Task: estimate the r2SCAN+U result for MnSr4O5 (space group P-1) (remark: the magnetic order is undecided).
Answer: largest atomic moment 4.28 μB, magnetisation 0.36 T and lead of parallel spins over the best other order 0.0 meV per magnetic atom

Task: estimate the r2SCAN+U+rVV10 result for WICl2 (space group Cmcm).
Answer: formation energy -0.76 eV per atom

Task: estimate the DFT-r2SCAN result for ReIr2O6 (space group P42/mnm).
Answer: density 11.40 g/cm³ and states at Fermi level 0.21 per eV per atom

Task: estimate the a test of r2SCAN+U's magnetic order (no splitting calculated) result for cobalt metaborate (space group Pc).
Answer: mean altermagnetic splitting in HSE06 0.000 eV

Task: estimate the r2SCAN+rVV10 result for ZrPt2S6 (space group P-31m).
Answer: magnetic moment 0.00 μB per atom

Task: estimate the r2SCAN+rVV10 result for Mg3Bi7 (space group R-3m).
Answer: density 7.80 g/cm³, energy above competing phases 51 meV/atom, cohesive energy 2.43 eV/atom and states at Fermi level 0.14 per eV per atom

Q: What does DFT-r2SCAN give for KFe(CN2)2 (space group I-42d)?
A: The largest altermagnetic splitting is 0.09 eV and the lead of the best altermagnetic order over the best other is 88.7 meV per magnetic atom.

Q: What does DFT-r2SCAN give for NaGaH4 (space group Cmcm)?
A: The computed least direct gap is 5.16 eV.

Task: estimate the DFT-r2SCAN result for HgMg (space group Pm-3m).
Answer: computed band gap 0.00 eV
In the lab, HgMg (Pm-3m) shows a band gap of 0 eV (B2, CsCl type, a metal, no gap).

Q: What does DFT-r2SCAN give for PtYGe (space group Cmc21)?
A: The volume is 19.7 Å³ per atom.

Q: What does PBEsol+DMFT at 600 K, paramagnetic give for Ag2MnGaO4 (space group C2/m) (double counting: following, kelvin: 600)?
A: The gap of the paramagnet by DMFT is 1.4 eV, the paramagnet's largest lasting local moment along one axis by DMFT is 3.9 μB and the largest instantaneous local moment along one axis by DMFT is 3.96 μB.

Task: estimate the DFT-r2SCAN result for Cs2CuAgH4 (space group C2).
Answer: computed band gap 1.97 eV

Task: estimate the DFT-PBE result for Ru7Li4As6 (space group Im-3m).
Answer: volume 15.1 Å³ per atom

Task: estimate the r2SCAN+rVV10 result for cesium magnesium iodide (space group Pm-3m).
Answer: computed band gap 1.89 eV
When CsMgI3 (CsNiCl3 type, P63/mmc) is measured, the band gap is 4.8 eV (approximate value).

Task: estimate the r2SCAN+D3 result for SbAsO3 (space group P21/c).
Answer: magnetic moment 0.00 μB per atom

Task: estimate the r2SCAN+U result for nickel trifluoride (space group R-3).
Answer: density 4.48 g/cm³ and energy above competing phases -94 meV/atom

Q: What does DFT-HSE06 give for In2Ra3O5Cl2 (space group I4/mmm)?
A: The computed band gap is 2.60 eV.

Task: estimate the r2SCAN+rVV10 result for SrBiO2Br (space group P4/mmm).
Answer: magnetic moment 0.00 μB per atom

Task: estimate the DFT-r2SCAN result for CoRe (space group Pmma).
Answer: volume 12.4 Å³ per atom

Q: What does r2SCANh give for BeZnSe2 (space group C222)?
A: The formation energy is -0.92 eV per atom.

Task: estimate the r2SCAN+rVV10 result for Cs3ZnBr5 (space group I4/mcm).
Answer: density 4.23 g/cm³, energy above competing phases -2 meV/atom and cohesive energy 3.04 eV/atom

Q: What does r2SCAN0 give for cesium hexafluorophosphate (space group Fm-3m)?
A: The computed least direct gap is 10.65 eV, the density is 2.37 g/cm³ and the energy above competing phases is 35 meV/atom.

Task: estimate the r2SCAN+rVV10 result for Mg(NH2)Br (space group C2221).
Answer: computed band gap 4.41 eV

Task: estimate the r2SCAN+rVV10 result for thallium antimony telluride (space group C2/c).
Answer: formation energy -0.19 eV per atom

Q: What does DFT-r2SCAN give for NaSiH3 (space group R3m)?
A: The density is 1.01 g/cm³ and the cohesive energy is 2.60 eV/atom.

Task: estimate the DFT-HSE06 result for ReTlK2O6 (space group Fm-3m).
Answer: computed least direct gap 2.87 eV

Task: estimate the r2SCAN+rVV10 result for TcK2OCl4 (space group P4/mmm).
Answer: largest atomic moment 1.33 μB, magnetisation 0.00 T and lead of parallel spins over the best other order -277 meV per magnetic atom

Q: What does DFT-r2SCAN give for Na2ZrO3 (space group C2/m)?
A: The density is 4.13 g/cm³, the energy above competing phases is -162 meV/atom and the cohesive energy is 5.54 eV/atom.
Experimentally, Na2ZrO3 (C2/c) has a density of 4 g/cm³.

Task: estimate the r2SCAN+U result for ZnNi4O5 (space group C2/m).
Answer: formation energy -1.30 eV per atom

Task: estimate the DFT-r2SCAN result for Th2SrRaO6 (space group Pmc21).
Answer: magnetic moment 0.00 μB per atom

Q: What does DFT-PBE give for B27 hafnium monoboride?
A: The density is 12.07 g/cm³, the energy above competing phases is 31 meV/atom, the cohesive energy is 7.05 eV/atom and the states at Fermi level is 0.42 per eV per atom.
Experimentally, it has a density of 12.19 g/cm³ (orthorhombic).

Q: What does PBE force theorem give for Cs3NiCl5 (space group C2/m) (transition: Néel)?
A: The Curie-Weiss temperature by the force theorem is -85 K, the magnon bandwidth by the force theorem is 31 meV and the magnon speed by the force theorem is 13.6 km/s.